{"compound": "Li2InI3", "space_group": "P-4m2", "system": "at 4 gigapascals", "method": "r²SCAN", "remark": "without LO-TO splitting", "ω_max(Γ) [1/cm]": 427}
{"compound": "LiAgSc2S4", "space_group": "I-4", "method": "PBEsol", "remark": "without LO-TO splitting", "ω_max(Γ) [1/cm]": 354}
{"compound": "WCu2", "space_group": "I4/mmm", "system": "same cell size and shape as TaCu2", "method": "PET-OMat-S (machine-learned potential)", "remark": "without LO-TO splitting", "ω_max(Γ) [1/cm]": 203}
{"compound": "Cs2InAs", "space_group": "Amm2", "method": "optB88-vdW", "remark": "without LO-TO splitting", "ω_max(Γ) [1/cm]": 174}
{"compound": "HfZrNiS4", "space_group": "Cm", "system": "(001) in-plane biaxial strain of +2%", "method": "PBEsol", "remark": "without LO-TO splitting", "ω_max(Γ) [1/cm]": 380}
{"compound": "WPt5", "space_group": "P-62m", "system": "+3% strain applied along the [1-100] axis", "method": "HSE06", "remark": "without LO-TO splitting", "ω_max(Γ) [1/cm]": 189}
{"compound": "NaGaIn2Br6", "space_group": "R-3", "method": "PBEsol", "remark": "without LO-TO splitting", "ω_max(Γ) [1/cm]": 183}
{"compound": "W2Mo", "space_group": "Cmmm", "method": "EAM (force field)", "remark": "without LO-TO splitting", "ω_max(Γ) [1/cm]": 254}
{"compound": "Mg4HgS2Se3", "space_group": "R3m", "system": "applied [11-20]–[0001] shear of +1.2%", "method": "PBEsol", "remark": "without LO-TO splitting", "ω_max(Γ) [1/cm]": 376}
{"compound": "La2InCd", "space_group": "P4/mmm", "method": "HISS", "remark": "without LO-TO splitting", "ω_max(Γ) [1/cm]": 107}
{"compound": "TiTaW2Mo4", "space_group": "R-3m", "method": "PBEsol", "remark": "without LO-TO splitting", "ω_max(Γ) [1/cm]": 289}
{"compound": "Ba2RuAlO6", "space_group": "Fm-3m", "system": "applied [110]–[001] shear of +4.5%", "method": "HSE06", "remark": "not the ground state; without LO-TO splitting", "ω_max(Γ) [1/cm]": 750}
{"compound": "LiTiPdAl", "space_group": "F-43m", "method": "PET-OMAD-S (machine-learned potential)", "remark": "without LO-TO splitting", "ω_max(Γ) [1/cm]": 435}
{"compound": "Cd4SSe2Te", "space_group": "P-4m2", "method": "Stillinger-Weber (force field)", "remark": "without LO-TO splitting", "ω_max(Γ) [1/cm]": 364}
{"compound": "NaHClBr", "space_group": "Cm", "method": "r²SCAN+D3(BJ)", "remark": "without LO-TO splitting", "ω_max(Γ) [1/cm]": 1249}
{"compound": "Zr2AgAl", "space_group": "P4/mmm", "method": "PET-OMAD-S (machine-learned potential)", "remark": "without LO-TO splitting", "ω_max(Γ) [1/cm]": 320}
{"compound": "PZO (PbZrO3)", "space_group": "P2_1/m", "system": "at 4 gigapascals", "method": "PBEsol", "remark": "without LO-TO splitting", "ω_max(Γ) [1/cm]": 654}
{"compound": "CuAl2Se3I", "space_group": "Cm", "system": "at 2 gigapascals", "method": "PBEsol", "remark": "without LO-TO splitting", "ω_max(Γ) [1/cm]": 393}
{"compound": "Ir5Al4Ge", "space_group": "P4/mmm", "system": "+1% strain applied along the [110] axis", "method": "r²SCAN", "remark": "doubtful: the k-mesh, or the interpolation on it, may be too coarse; without LO-TO splitting", "ω_max(Γ) [1/cm]": 439}
{"compound": "SrAu2Si2", "space_group": "I4/mmm", "system": "same cell size and shape as LaAu2Si2", "method": "r²SCAN", "remark": "without LO-TO splitting", "ω_max(Γ) [1/cm]": 385}
{"compound": "antiperovskite Sr3SnO", "space_group": "Pm-3m", "system": "+1.2% biaxial strain in the (001) plane", "method": "LDA", "remark": "without LO-TO splitting", "ω_max(Γ) [1/cm]": 278}
{"compound": "BaMgAl3", "space_group": "I-4m2", "system": "+1% uniaxial strain along [100]", "method": "HSE06", "remark": "without LO-TO splitting", "ω_max(Γ) [1/cm]": 316}
{"compound": "In3NbS4", "space_group": "I-43m", "method": "PET-OMAD-S (machine-learned potential)", "remark": "without LO-TO splitting", "ω_max(Γ) [1/cm]": 415}
{"compound": "CsCdBi", "space_group": "P4/nmm", "method": "PET-MAD-S 1.6 (machine-learned potential)", "remark": "without LO-TO splitting", "ω_max(Γ) [1/cm]": 118}